r2SCAN on r2SCAN+rVV10 geometries run on pristine iridium (111) substrate, surface Ir atom (bonded to 9 Ir, and to C of the adsorbate; 0.1 Å above the adsorbate-free surface's top heavy atom; one of 3 alike) beside intact adsorbed dicobalt hexacarbonyl tert-butylacetylene, coverage 0.63 per nm² (remark: partly dissociated, with a bond stretched by over 18%; at best metastable, as a reacted form is lower) finished: Ir Bader charge (ground state) = 0.00 e, Ir Bader charge (core-hole state, incl. hole charge) = -0.15 e
r2SCAN run on ditantalum nitride [P-31m, #162], Ir hopping between interstitial positions finished: Bader charge on Ir at the saddle point = -1.45 e, m_Ir at the TS = 0 μB, relaxation volume ΔV_rel at the transition state = 18.9 Å3, nearest iridium-tantalum distance at the transition state = 2.26 angstrom, nearest iridium-nitrogen distance at the transition state = 2.77 angstrom
r2SCAN run on Ir atom inserted into amorphous Sc2O3, charge +1, mean over cells (remark: a learned potential made the glass; a saddle is unconfirmed) finished: Bader net charge q_B of Ir at the top of the migration barrier = 0.45 e, total spin moment at the transition state (TS) of the hop = 0.0 μB, d_min(Ir–X), X = any atom, migration saddle point = 2.00 angstrom, deformation energy of the glass at the diffusion transition state = 4.12 eV
r2SCAN run on tantalum nitride [P-62m, #189], Ir diffusing by the vacancy mechanism, on Ta's site, paired with a vacancy of Ta finished: iridium Bader net charge in the minimum-energy state = -0.15 e, m_Ir, lowest-energy state = 0 μB, relaxation volume Ω_rel of the lowest-energy state = -3.4 Å3, nearest iridium-nitrogen separation in the lowest-energy state = 2.06 angstrom, nearest iridium-tantalum separation in the lowest-energy state = 2.48 angstrom
r2SCAN run on an extra Ir atom in amorphous sp²-bonded BN, charge 0, mean over cells (remark: the glass is a bond-switching model; the guest binds to a flaw of the glass in some cells) finished: Ir Bader charge, initial configuration of migration = 0.04 e, M_tot (initial state of migration) = 1 μB, distance between Ir and the closest neighboring atom in the initial configuration for migration = 1.99 angstrom, E_strain of the glass (initial state of migration) = 0.70 eV